Q: What does HSE12s give for Cr3N (11-20) in P6322 (t_film = 4.6 Å)?
A: The density of states within about 0.2 eV of the Fermi level is 0.362 states/eV per atom.

Q: What does r2SCAN+rVV10 give for Ba2CuO3 in Immm?
A: The density of states within about 0.2 eV of the Fermi level is 0.113 states/eV per atom.

Task: estimate the r2SCAN result for Ag4Pt7 (001) in C2/m (t_film = 20.1 Å).
Answer: density of states within about 0.2 eV of the Fermi level 0.783 states/eV per atom

Task: estimate the r2SCAN+rVV10 result for the (110) surface of CoCu2Al4 in C2/m (7.9 Å film).
Answer: density of states within about 0.2 eV of the Fermi level 0.471 states/eV per atom

Task: estimate the TM result for Ti4W in P21/m.
Answer: density of states within about 0.2 eV of the Fermi level 1.355 states/eV per atom

Q: What does r2SCAN give for the (010) surface of Au3InAl in P21/m (8.5 Å film) (remark: doubtful)?
A: The density of states within about 0.2 eV of the Fermi level is 0.310 states/eV per atom.

Q: What does r2SCAN+SOC give for GaIn2Zr (100) in I4/mmm (t_film = 8.2 Å)?
A: The density of states within about 0.2 eV of the Fermi level is 0.722 states/eV per atom.

Q: What does r2SCAN give for the (100) surface of TaMo6 in I4/mmm (7.9 Å film)?
A: The density of states within about 0.2 eV of the Fermi level is 0.974 states/eV per atom.

Q: What does r2SCAN give for Ge3Ru4V (100) in I4/mmm (t_film = 4.2 Å)?
A: The density of states within about 0.2 eV of the Fermi level is 0.789 states/eV per atom and the largest spin moment on one atom is 0.000 μB.

Task: estimate the PBEsol result for a (100) slab of Ga3Mn2Ti (film thickness ca. 8 Å, Miller indices {110} in the underlying tetragonal lattice, Sn substitution at the outermost Ga positions).
Answer: density of states within about 0.2 eV of the Fermi level 0.573 states/eV per atom, spin polarisation near the Fermi level 4.54 % and largest spin moment on one atom 2.820 μB

Q: What does PBEsol give for Hf2MoN2Ti (010) in Amm2 (t_film = 11.2 Å)?
A: The density of states within about 0.2 eV of the Fermi level is 0.682 states/eV per atom.

Task: estimate the HSE06 result for InPd2RhSn2Y3 (110) in Amm2 (t_film = 5.3 Å).
Answer: density of states within about 0.2 eV of the Fermi level 0.529 states/eV per atom

Q: What does r2SCAN give for a (110) slab of Al5RhRu4 (~9 Å thick ({310} of the parent cubic lattice), outermost Al replaced by Ga)?
A: The density of states within about 0.2 eV of the Fermi level is 0.774 states/eV per atom.

Task: estimate the rMS-RPBEl result for FeScSi (100) in P4/nmm (t_film = 9.7 Å).
Answer: density of states within about 0.2 eV of the Fermi level 0.772 states/eV per atom, spin polarisation near the Fermi level -25.56 % and largest spin moment on one atom 1.649 μB

Q: What does PBEsol give for the (101) surface of SrNi4Ga2 in I4/mcm (10.5 Å film)?
A: The density of states within about 0.2 eV of the Fermi level is 0.747 states/eV per atom.

Q: What does AM05 give for Ga2S4Sb (100) in I4/m (t_film = 10.8 Å)?
A: The density of states within about 0.2 eV of the Fermi level is 0.651 states/eV per atom.